First-principles data

With r2SCAN+D3(BJ)-ATM, we obtain for a substitutional P impurity at the Se site (PSe) (site 3 of 4) in In₈Te₃Se₄S in P3m1 (sublattice concentration 1/12) (remark: doubtful: the moment doesn't fit the electron count, so bands are partly filled on this k-mesh) a net spin magnetic moment per cell of 0.556 μ_B and a largest on-site spin moment of 0.130 μ_B.

With DFT (LDA), we obtain for a substitutional In impurity at the Zr site (InZr) in zirconium trisulfide in P2₁/m (sublattice concentration 1/8) a net spin magnetic moment per cell of 0.944 μ_B and a largest on-site spin moment of 0.218 μ_B.

Calculations on a neutral Ga-on-As antisite (GaAs) (site 2 of 4) in Ga₅InP₂As₄ in Cm (supercell size: 36 atoms) with DFT (PBEsol) (remark: doubtful) yield a net spin magnetic moment per cell of 0.248 μ_B and a largest on-site spin moment of 0.029 μ_B.

With vdW-DF-C09, we obtain for a substitutional P impurity at the Mg site (PMg) in antifluorite magnesium germanide in Fm3̄m (sublattice concentration 1/16) (remark: doubtful) a net spin magnetic moment per cell of 0.333 μ_B and a largest on-site spin moment of 0.108 μ_B.

Calculations on a substitutional Tl impurity at the Sn site (TlSn) in GaSnF₅ in C2/c (sublattice concentration 1/4) with AM05 yield a net spin magnetic moment per cell of 1 μ_B and a largest on-site spin moment of 0.401 μ_B.

With r2SCAN+D3(BJ), we obtain for a substitutional Rh impurity at the Ge site (RhGe) in germanium disulfide in P4₂/nmc (sublattice concentration 1/8) a net spin magnetic moment per cell of 1.073 μ_B and a largest on-site spin moment of 0.493 μ_B.

With DFT (LDA), we obtain for P substituting for Se (site 2 of 2) in MgZnSe2 in Pmc21 (1 in 16) a net spin magnetic moment per cell of 0.936 μ_B and a largest on-site spin moment of 0.501 μ_B.

With DFT (LDA), we obtain for a neutral Sc vacancy (site 4 of 5) in YSc5InN7 in R3m (42-atom cell) (remark: doubtful: the moment doesn't fit the electron count, so bands are partly filled on this k-mesh) a net spin magnetic moment per cell of 0.875 μ_B and a largest on-site spin moment of 0.084 μ_B.

With optB88-vdW, we obtain for the neutral Al vacancy (VAl) in Al₂SrTe₄ in Cccm (supercell size: 28 atoms) (remark: doubtful) a net spin magnetic moment per cell of 0.107 μ_B and a largest on-site spin moment of 0.030 μ_B.

With DFT (r2SCAN), we obtain for a substitutional S impurity at the I site (SI) (site 2 of 4) in RaI₄ in P1̄ (sublattice concentration 1/24) a net spin magnetic moment per cell of 1 μ_B and a largest on-site spin moment of 0.315 μ_B.

With DFT (PBEsol), we obtain for the neutral Cl vacancy (VCl) in LiCsTeCl₆ in P312 (supercell size: 27 atoms) a net spin magnetic moment per cell of 1 μ_B and a largest on-site spin moment of 0.355 μ_B.

With r2SCAN+rVV10, we obtain for a substitutional As impurity at the Se site (AsSe) (site 2 of 5) in ordered CdS₀.₃₇₅Se₀.₆₂₅ in P3m1 (sublattice concentration 1/15) (remark: doubtful: the moment doesn't fit the electron count, so bands are partly filled on this k-mesh) a net spin magnetic moment per cell of 0.556 μ_B and a largest on-site spin moment of 0.180 μ_B.

With SCAN+rVV10, we obtain for a substitutional vanadium impurity at the Ti site (site 2 of 2) in Ti₂HfSiO₈ in Cmm2 (sublattice concentration 1/4) a net spin magnetic moment per cell of 1 μ_B and a largest on-site spin moment of 0.957 μ_B.

Calculations on a substitutional Sn impurity at the Ga site (SnGa) in GeGa₂O₄ in Ama2 (sublattice concentration 1/12) with vdW-DF-cx yield a net spin magnetic moment per cell of 0.999 μ_B and a largest on-site spin moment of 0.315 μ_B.

Calculations on a substitutional Y impurity at the Cr site (YCr) in C40 chromium disilicide in P6₂22 (sublattice concentration 1/9) with DFT (r2SCAN) yield a net spin magnetic moment per cell of 1.034 μ_B and a largest on-site spin moment of 0.262 μ_B.

With optPBE-vdW, we obtain for W substituting for Ti in LiNbO3-type MgTiO3 in R3c (1 in 8) a net spin magnetic moment per cell of 1.999 μ_B and a largest on-site spin moment of 0.955 μ_B.